We ran GGA-PBEsol on As1 La1 Mn1 O6 [P312] and found that its effective mass of electrons is 1.09 mₑ.
We ran GGA-PBEsol on S3 Se1 Te3 Y4 [C2] and found that its effective mass of electrons is 0.35 mₑ.
We ran r²SCAN on Mg3 N6 Ti1 Zr2 [C2/m] (remark: doubtful) and found that its effective mass of electrons is 0.42 mₑ.
We ran GGA-PBEsol on Al1 Ga2 N1 P2 [I-4m2] and found that its effective mass of electrons is 0.15 mₑ.
When Bi2 Cu2 O2 S1 Se1 [P4mm] is calculated with DFT-LDA, the effective mass of electrons is 0.17 mₑ.
We ran AM05 on Al2 Ga2 In1 N5 [R3m] and found that its effective mass of electrons is 0.19 mₑ.
We ran HSE on Ag2HgSnS2Se2 [Fmm2] and found that its effective mass of electrons is 0.09 mₑ.
We ran r²SCAN on Ge1 Si9 [I-4] (remark: doubtful) and found that its effective mass of electrons is 0.26 mₑ.
We ran TASK on AuAlS2 [C2/c] and found that its effective mass of electrons is 0.33 mₑ.
We ran TASK on CsK2Au3 [P4/mmm] and found that its effective mass of electrons is 0.31 mₑ.
When LiCd2GaS4 [I-42m] is calculated with PBEsol+D3, the effective mass of electrons is 0.20 mₑ.
We ran r²SCAN on Br2 Cs4 F1 H1 [P2/m] and found that its effective mass of electrons is 0.66 mₑ.
When F1 Li2 O2 Sc1 [P-3m1] is calculated with r²SCAN, the effective mass of electrons is 1.32 mₑ.
We ran r²SCAN on Ba1 Mg1 S2 [Pnma] and found that its effective mass of electrons is 0.50 mₑ.
When Mg2 Nb2 Se7 [C2/m] is calculated with r2SCAN+rVV10, the effective mass of electrons is 0.34 mₑ.
When Ag1 Li3 O6 Sn2 [P2₁] is calculated with GGA-PBEsol, the effective mass of electrons is 0.55 mₑ.
We ran r2SCAN+D3(BJ)-ATM on Ba1 Cd1 La2 O5 [Immm] and found that its effective mass of electrons is 0.81 mₑ.
When F6 Hf1 In1 Na1 [P312] is calculated with r²SCAN, the effective mass of electrons is 0.73 mₑ.
When Cl4 H2 K1 Rb1 [I422] is calculated with GGA-PBEsol, the effective mass of electrons is 0.42 mₑ.
We ran mBEEF on BaMgSbH [P3m1] and found that its effective mass of electrons is 0.39 mₑ.
When La2Al2Se3S [Pm] is calculated with r²SCAN, the effective mass of electrons is 0.59 mₑ.
When Ba1 Mg1 O6 Se2 [R-3] is calculated with r²SCAN, the effective mass of electrons is 1.66 mₑ.
When Sr3TaVO8 [R3m] is calculated with GGA-PBEsol (remark: doubtful), the effective mass of electrons is 4.87 mₑ.
When In2OTe2 [I41md] is calculated with r²SCAN, the effective mass of electrons is 0.20 mₑ.
When Pd1 S3 Sn1 [C2/m] is calculated with r2SCAN+rVV10, the effective mass of electrons is 0.41 mₑ.
When Ge1 Mg1 O3 [R32] is calculated with r²SCAN, the effective mass of electrons is 0.33 mₑ.
We ran rVV10 on F2 O2 Pb2 Sr1 [C2/m] and found that its effective mass of electrons is 0.78 mₑ.
We ran N12 on Cd8SeTe7 [P-42m] and found that its effective mass of electrons is 0.05 mₑ.
When F6 Sn1 Sr1 [R-3m] is calculated with mTASK, the effective mass of electrons is 0.79 mₑ.
We ran GGA-PBEsol on Cl6 Fr1 Rb1 Ti1 [F-43m] and found that its effective mass of electrons is 2.43 mₑ.
We ran DFT-LDA on As1 F4 K1 [C2] and found that its effective mass of electrons is 1.77 mₑ.
When Ca1 Pb1 S4 Sr2 [P2/m] is calculated with mBEEF (remark: doubtful), the effective mass of electrons is 0.43 mₑ.